[SevenNet-l3i5 (machine-learned potential)] NiAu2CuSn2 (space group Immm), (100) surface, 7.9 Å film: surface energy γ = 0.69 J m-2
[r2SCAN+D3(BJ)] Pt5Se8Te2 (space group P-3m1), neutral Pt interstitial, 45-atom cell: largest displacement of a host atom = 0.346 angstrom
[HSE06] Cs2U2O7 (space group C2/m): computed largest energy gap near the Fermi level = 3.527 eV, computed ε(lowest unoccupied) − ε(highest occupied) = 3.527 eV
[HSE06] ScAgTe2 (space group No. 113): volume = 26.8 A^3/atom
[r2SCAN+D3(BJ)] HfTi2O (space group Cmmm), (100) surface, 4.6 Å film: surface energy γ = 2.29 J m-2
[r2SCAN] TiAg4(1 0 0) (space group No. 87), 12.8 Å film: average nearest-neighbor distance = 2.819 angstrom, z_max − z_min of the slab's atomic positions = 12.21 angstrom, shortest nearest-neighbor distance = 2.789 angstrom
[PBEsol] LaY4Al2 (space group R-3m): electronic DOS in a window of about ±0.2 eV centered on the Fermi energy = 0.861 states/eV per atom
[LDA] Mg3Y3Cu2Ga (space group P31m), neutral Ga-on-Y antisite, 27-atom cell: electronic DOS in a window of about ±0.4 eV centered on the Fermi energy = 0.687 states/eV per atom
[HSE06] CaZn2Sb2 (space group Amm2), P substituting for Sb (8-fold site), 1 in 12 (remark: doubtful: it includes the strain energy of another functional's geometry): substitution energy E_sub = -0.10 eV
[PBEsol] zircon GdVO4, platinum atom occupying a vanadium lattice site (Pt_V), 1 in 6: total spin moment ms of the cell = 43 μB, maximum local spin moment = 6.789 μB
[r2SCAN] Ba2CuO3 (space group No. 71), antimony atom occupying a copper lattice site (Sb_Cu), 1 in 5: unit-cell parameter a = 3.815 angstrom, lattice parameter b = 4.245 angstrom, cell length c = 13.06 angstrom, mean distance between the dopant and its 4 nearest neighbours = 2.048 angstrom, ΔV_atom/V_atom = 3.540 %
[r2SCAN] L12 NbRu3 (space group Pm-3m), As substituting for Nb, 1 in 8 (remark: doubtful): substitution energy E_sub = 1.70 eV
[HSE06] cubic LaAlO3 (space group No. 221) (remark: doubtful): hole conductivity effective mass (directional harmonic mean) = 0.837 m_0
[r2SCAN] CdSnO3 (space group No. 161), neutral interstitial fluorine atom (F_i), 40-atom cell: computed ε(lowest unoccupied) − ε(highest occupied) = 0.234 eV
[PET-OMat-S (machine-learned potential)] CsRb2Ag3P2 (space group No. 166): formation energy per atom = -0.34 eV/atom
[SevenNet-0 (machine-learned potential)] hexagonal FeGe(10-11), 4.8 Å film: surface energy γ = 1.24 J m-2